First-principles data

Within ωB97X-D3(BJ), the transition state of the gas-phase oxygen transfer Mo(CH2CHCHCH2)2 + N2O → MoO(CH2CHCHCH2)2 + N2 (singlet path) is found to have a breaking nitrogen–oxygen bond distance of 1.29 Å, a Mayer bond order of the breaking N–O bond of 1.07, a length of the developing molybdenum–oxygen bond of 2.40 Å and a Mayer bond order of the forming Mo-O bond of 0.51.
Within ωB97X-D3(BJ), the reactant complex of the gas-phase oxygen transfer Ru(CH2CHCHCH2)(CO)2 + N2O → RuO(CH2CHCHCH2)(CO)2 + N2 (singlet) is found to have a N–O distance (bond broken in the reaction) of 1.19 Å, a N-O MBO (bond broken on reaction) of 1.48, a ruthenium–oxygen distance for the bond that the reaction forms of 2.43 Å and a Ru–O Mayer BO (bond made in the reaction) of 0.14.